Calculated properties

tetragonal Ba<sub>3</sub>O<sub>9</sub>Ti<sub>2</sub>Zr [P4mm] | PBEsol | a-axis lattice constant 4.053 Å | c-axis length 12.14 Å | ρ 6.188 g/cm³ | mean nearest-neighbour distance 2.145 Å | shortest O–X distance (X in the first shell) 1.870 Å | longest O bond length in the first coordination shell 2.068 Å
orthorhombic O<sub>4</sub>Sn<sub>3</sub>Zn [Pmm2], Pmm2 order with 35% unlike pairs | PBE+D3(BJ) | a-axis lattice constant 3.810 Å | lattice parameter b 7.775 Å | c-axis length 4.703 Å | ρ 5.788 g/cm³ | mean nearest-neighbour distance 2.121 Å
rock salt PbSe | PBE | a-axis lattice constant 6.218 Å | ρ 7.906 g/cm³ | mean nearest-neighbour distance 3.109 Å; vs measured: a = 6.14 Å (cubic), density 8.3 g/cm³ (rock salt, 300 K)
tetragonal Co<sub>4</sub>MnNi<sub>3</sub> [P-4m2] | PBEsol | a-axis lattice constant 3.506 Å | c-axis length 6.904 Å | ρ 9.135 g/cm³ | mean nearest-neighbour distance 2.433 Å